1. rhombohedral HgZn5Te6 (#146), antimony at the tellurium position (site 2 of 4), site fraction 1/12: HSE06 calculated gap between filled and empty levels 0.000 eV
2. triclinic In5AlAs2Sb4 (#1): PBEsol calculated gap between filled and empty levels 0.000 eV
3. 1T-TiS2 (P-3m1), Cd substituting for Ti, 1 in 9: rev-vdW-DF2 calculated gap between filled and empty levels 0.000 eV
4. orthorhombic Hg3SSeTe (#44), neutral selenium-on-tellurium antisite, 30-atom supercell: r2SCAN+D4 calculated gap between filled and empty levels 0.000 eV
5. cubic Mn2CoAl (#216), magnesium at the aluminum position, site fraction 1/8: HSE06 (remark: doubtful: the moment doesn't fit the electron count, so bands are partly filled on this k-mesh) calculated gap between filled and empty levels 0.000 eV, net spin moment of the cell 63.75 μB, largest spin moment on one atom 3.747 μB
6. rhombohedral RbMg4Sb3 (#166), indium at the magnesium position (4-fold site), site fraction 1/16: MS0 (remark: doubtful: the moment doesn't fit the electron count, so bands are partly filled on this k-mesh) calculated gap between filled and empty levels 0.000 eV
7. monoclinic PbSnS2 (#12): HSE06 calculated gap between filled and empty levels 0.180 eV
8. tetragonal Ag6SiSO8 (#141): M06-SX calculated gap between filled and empty levels 1.257 eV
9. triclinic PbSnSe2 (#2): AM05 (remark: doubtful: the k-points may have missed a band edge, or a crossing of bands) calculated gap between filled and empty levels 0.136 eV
10. In5As4Sb (Cm), neutral As vacancy (site 1 of 2), 30-atom cell: r2SCAN+D3(BJ)-ATM calculated gap between filled and empty levels 0.000 eV
11. tetragonal Ga4NPAs2 (#121), germanium at the gallium position, site fraction 1/16: PBEsol calculated gap between filled and empty levels 0.000 eV
12. trigonal BaRhBiO6 (#149), neutral oxygen self-interstitial, 27-atom supercell: HSE06 calculated gap between filled and empty levels 1.197 eV, net spin moment of the cell 6 μB, largest spin moment on one atom 1.013 μB
13. triclinic In4Ga2As3Sb3 (#1), neutral gallium-on-antimony antisite (next to 1 Ga and 3 In), 36-atom supercell: HSE06 calculated gap between filled and empty levels 0.000 eV
14. wurtzite-stannite CZGS, tungsten at the germanium position, site fraction 1/4: PBEsol calculated gap between filled and empty levels 0.000 eV
15. monoclinic ordered Sn0.8Ge0.2S0.8Se0.2 (#8): HSE06 calculated gap between filled and empty levels 0.191 eV
16. monoclinic SnSi2 (#10): r²SCAN calculated gap between filled and empty levels 0.145 eV
17. Bi2MoO6 (P42/mnm), Ti substituting for Bi, 1 in 8: HISS calculated gap between filled and empty levels 1.900 eV, net spin moment of the cell 1 μB, largest spin moment on one atom 0.568 μB
18. orthorhombic AlB2P2As (#36), neutral phosphorus vacancy (next to 2 B), 72-atom supercell: LDA calculated gap between filled and empty levels 0.000 eV
19. triclinic ordered PbS0.5Se0.375Te0.125 (#2), neutral selenium vacancy (site 2 of 2), 32-atom supercell: PBEsol calculated gap between filled and empty levels 0.075 eV
20. tetragonal Ti4Pt3NiGe4 (#115), boron at the germanium position (4-fold site), 25% B doping: HSE06 calculated gap between filled and empty levels 0.000 eV
21. rhombohedral graphite (C) (R-3m): HSE06 (remark: doubtful: the k-points may have missed a band edge, or a crossing of bands) calculated gap between filled and empty levels 0.066 eV
22. hexagonal WMo2VTe8 (#187), antimony at the tungsten position, site fraction 1/4: HSE06 calculated gap between filled and empty levels 0.000 eV, largest spin moment on one atom 1.404 μB
23. orthorhombic ordered Sn0.375Ge0.25Si0.375 (#25), neutral silicon-on-tin antisite (site 2 of 3), 32-atom supercell: HSE06 calculated gap between filled and empty levels 0.161 eV
24. monoclinic ordered In0.75Al0.25P0.625Sb0.375 (#6), neutral indium vacancy (site 6 of 6), 32-atom supercell: HSE03 (remark: doubtful: the moment doesn't fit the electron count, so bands are partly filled on this k-mesh) calculated gap between filled and empty levels 0.000 eV, net spin moment of the cell 1.749 μB, largest spin moment on one atom 0.290 μB
25. orthorhombic Zr2N2O (#71), vanadium at the zirconium position, (100) biaxial strain ε∥ = +3% (ordered-cell indexing), 10% V: MGGAC calculated gap between filled and empty levels 1.252 eV
26. Sn3Ge8Si (Pmm2): HSE06 calculated gap between filled and empty levels 0.022 eV
27. monoclinic CdHg2S3 (#8): LDA calculated gap between filled and empty levels 0.000 eV
28. tetragonal TaAs (tantalum arsenide) (#109), antimony at the tantalum position, site fraction 1/18: r²SCAN calculated gap between filled and empty levels 0.000 eV
29. orthorhombic MgO (magnesia) (#72), phosphorus at the oxygen position (site 2 of 3), site fraction 1/24: CAM-B3LYP calculated gap between filled and empty levels 4.787 eV, net spin moment of the cell 1 μB, largest spin moment on one atom 0.460 μB
30. trigonal InGa5P3As3 (#156), neutral gallium vacancy (site 5 of 5), 36-atom supercell: SCAN+rVV10 calculated gap between filled and empty levels 0.000 eV
31. monoclinic HfS3 (hafnium trisulfide) (#11), bismuth at the sulfur position (site 3 of 3), site fraction 1/24: DD-RSH-CAM calculated gap between filled and empty levels 0.781 eV, net spin moment of the cell 1 μB, largest spin moment on one atom 0.291 μB
32. chalcopyrite ZnSnP2 (I-42d), W substituting for Sn, 1 in 8: AM05 calculated gap between filled and empty levels 0.000 eV